According to r²SCAN, Co impurity in purple plague (Fm$\bar{3}$m) (Δμ$_i$ ≤ 0 and vacancy E$_f$ ≥ 0 as the only bounds on the rich limits, no limits from other compounds) (remark: this method missed its lab check) has an equilibrium activation energy for diffusion by the Al vacancy mechanism, relative to its most stable site (Au-rich limit) of 2.22 eV and an equilibrium activation energy for diffusion by the Al vacancy mechanism, relative to its most stable site (Al-rich limit) of 5.13 eV.